{"compound": "diamond cubic Si", "system": "O_i–Al_Si complex, charge -1, C1 but nearly Cs symmetry, local vibrational mode: the 2nd highest of 2", "method": "PBEsol at r²SCAN's lattice", "harmonic frequency calculated in the 64-atom host supercell with one k-point [cm^-1]": 605}